formula & system & functional & remark & mean oxygen–gallium ICOHP for newly added oxygen bonded to 1 arsenic and 1 gallium [eV] & avg. O–Ga ICOBI, added O coordinated by 1 As and 1 Ga atoms & mean oxygen–arsenic ICOHP for newly added oxygen bonded to 1 arsenic and 1 gallium [eV] & average ICOBI bond order of the O–As bonds of added O bonded to 1 As and 1 Ga \\
\hline
initially bare GaAs(110), after adsorbing 4.4 O per nm² & 1.35 nm² cell & r2SCAN+rVV10 & a rebuilt layer, which a real surface needn't reach; from a provisional projection & -6.36 & 0.68 & -8.00 & 0.94 \\